Calculated properties

4H-SiC (P6_3mc, hexagonal), Ir at the Si position, 4H polytype, charge -2, spin 3/2, on the hexagonal site of Si, about C3v symmetry, nucleus: C with 4 Si at 1.86 to 1.91 Å, 4.77 Å from the atom with the most spin, mean of 6 alike / hybrid DFT (HSE06) / ¹³C Fermi contact term a: 7.88 MHz / b(¹³C) (where A∥ = a + 2b): 0.81 MHz / net unpaired spin inside the atomic Voronoi polyhedron: 0.022 electrons / PAW-sphere s spin population of the atom: 0.004 electrons / PAW-sphere p spin population of the atom: 0.011 electrons
C (Fd-3m), vanadium (V, which isn't a vacancy) on C's site, charge 0, spin 1/2, about D2d symmetry, nucleus: C with 4 C at 1.53 to 1.55 Å, 3.92 Å from the atom with the most spin, mean of 4 alike / r2SCAN on HSE06 geometries (remark: in a test radical the isotropic part was over 25% off the all-electron value) / ¹³C Fermi contact term a: -1.22 MHz / b(¹³C) (where A∥ = a + 2b): 0.15 MHz